Simulation summary

| compound | symmetry | functional | energy of mixing from Ti3Co8Al and Nb3Co8Al in the Pmmm structure [meV/atom] |
|---|---|---|---|
| TiNb5Co16Al2 | Fmmm | PBEsol | 0.247 |